When CaO7P2Zn (space group No. 14) is calculated with r2SCAN meta-GGA, the elastic stiffness constant C11 is 154 GPa, the elastic stiffness constant C12 is 60.3 GPa, the elastic stiffness constant C13 is 42.1 GPa, the elastic stiffness constant C22 is 140 GPa, the elastic stiffness constant C23 is 51.5 GPa and the elastic stiffness constant C33 is 104 GPa.
When SmRhZn (space group Pnma) is calculated with r2SCAN meta-GGA, the elastic stiffness constant C11 is 144 GPa, the elastic stiffness constant C12 is 86.3 GPa, the elastic stiffness constant C13 is 69.4 GPa, the elastic stiffness constant C22 is 130 GPa, the elastic stiffness constant C23 is 100 GPa and the elastic stiffness constant C33 is 154 GPa.
When the Fe-Co-Ru-Ga compound FeCoRuGa (space group No. 216) is calculated with r2SCAN meta-GGA, the elastic stiffness constant C11 is 274 GPa, the elastic stiffness constant C12 is 180 GPa and the elastic stiffness constant C44 is 134 GPa.
When YCo2Zn4 (space group I4/mmm) is calculated with r2SCAN meta-GGA, the elastic stiffness constant C11 is 193 GPa, the elastic stiffness constant C12 is 86.1 GPa, the elastic stiffness constant C13 is 49.1 GPa, the elastic stiffness constant C33 is 258 GPa, the elastic stiffness constant C44 is 44.9 GPa and the elastic stiffness constant C66 is 72.3 GPa.
When silicon monotelluride (SiTe) (space group No. 5) is calculated with r2SCAN+rVV10, the elastic stiffness constant C11 is 33.0 GPa, the elastic stiffness constant C12 is 12.5 GPa, the elastic stiffness constant C13 is 14.6 GPa, the elastic stiffness constant C22 is 89.5 GPa, the elastic stiffness constant C23 is 2.6 GPa and the elastic stiffness constant C33 is 25.4 GPa.
When AgZnF5 (space group P-1) is calculated with r2SCAN meta-GGA, the elastic stiffness constant C24 is -8.9 GPa, the elastic stiffness constant C25 is -14.9 GPa, the elastic stiffness constant C26 is 18.5 GPa, the elastic stiffness constant C34 is -5.1 GPa, the elastic stiffness constant C35 is -1.0 GPa and the elastic stiffness constant C36 is 3.1 GPa.
When the La-Y-Ni compound LaYNi4 (space group No. 216) is calculated with r2SCAN meta-GGA, the elastic stiffness constant C11 is 159 GPa, the elastic stiffness constant C12 is 96.4 GPa and the elastic stiffness constant C44 is 47.6 GPa.
When the Au-Zn compound Au3Zn8 (space group No. 12) is calculated with r2SCAN meta-GGA, the elastic stiffness constant C44 is 34.7 GPa, the elastic stiffness constant C55 is 40.8 GPa, the elastic stiffness constant C66 is 60.8 GPa, the elastic stiffness constant C15 is -9.2 GPa, the elastic stiffness constant C25 is 2.2 GPa and the elastic stiffness constant C35 is -1.5 GPa.